First-principles data

- a Si vacancy with added H near the interface of Si4O5N2 on Si(001), 3.4 Å into the Si from interface 1: DFT-r2SCAN (remark: one site in one model; a nearby site is lower; a lower state of another sort isn't counted; a broken-symmetry spin state; not checked against measurements) E_bind (EF at Si VBM, relative to interstitial H at 5.5 Å depth in Si, positive = bound) 1.86 eV, binding energy relative to interstitial H at a depth of 5.5 Å in the Si (positive if bound) with the Fermi level at Si midgap 2.24 eV